Simulation summary

At the r²SCAN + dilute-defect thermodynamics with r²SCAN vibrations level, Mo_Si in Mo₃Si (space group No. 223) (remark: not checked against measurements) shows a log10 c_eq (per lattice site) at 400 °C, stoichiometric composition of -12.6, a log10 of the equilibrium defect site fraction (per lattice site) at 400 °C, 0.2 at.% Mo excess of -2.7 and a log10 of the equilibrium defect site fraction (per lattice site) at 400 °C, 0.2 at.% Si excess of -22.5.

According to transition-state theory on HSE06-D3(BJ)//r²SCAN+rVV10, the reaction Si-H* + Ru(EtCp)(dmpd) → Si-Ru(EtCp)* + Hdmpd (Ru(EtCp)(dmpd) = (2,4-dimethylpentadienyl)(ethylcyclopentadienyl)ruthenium) on Si(100)-(2×1), with one H on each dimer atom (1.18 nm² cell, gas at 10 Pa) (remark: r2SCAN+rVV10 missed its lab check on sticking probabilities; crowded by its periodic images) has an Arrhenius activation energy of the surface reaction starting from the adsorbed state at 250 °C of 1.65 eV, a common logarithm of the forward reaction rate coefficient (per second, from the adsorbed state) at 250 °C of -2.7, a base-10 logarithm of the reverse rate coefficient in s⁻¹ at 250 °C of -1.4 and a log10 of the reaction probability at 250 °C of -13.9.